HSE gives InScEr$_{2}$O in P4/mmm, #123 (remark: doubtful) a V/N of 20.0 Å3/atom.

HSE12s+SOC gives AgIr7 in P4/mmm (-1.5% biaxial strain in the (110) plane) a V/N of 14.1 Å3/atom.

r2SCAN0 predicts that TlRbCs$_{2}$Cl$_{4}$ in I4/mmm, #139 has a V/N of 38.8 Å3/atom.

HSE predicts that BaCa5HfO8 in Immm has a V/N of 15.5 Å3/atom.